DFT results

[r²SCAN+rVV10] O2 Si1 (space group C2/m, no. 12), iron incorporated on the silicon sublattice (site 1 of 3), site fraction 1/12: total spin moment m_s of the cell = 4 μ_B, largest atomic spin magnetic moment = 3.080 μ_B
[DFT-PBEsol] ordered In0.4Al0.6Sb(100) (space group I-4m2, no. 119), 4.5 Å thin film: calculated band gap = 1.02 eV
[DFT-PBEsol] magnesium gadolinium oxide MgGd3O (space group R-3m, no. 166), lithium incorporated on the magnesium sublattice, site fraction 1/6: substitutional energy = 0.76 eV
[DFT-r2SCAN] Zr8Cu intermetallic (space group I4/mmm, no. 139), (001) surface plane, 6.3 Å thin film: ⟨d_NN⟩ = 2.945 angstrom, slab thickness d between the centres of the outermost atoms = 4.293 angstrom, shortest interatomic distance = 2.840 angstrom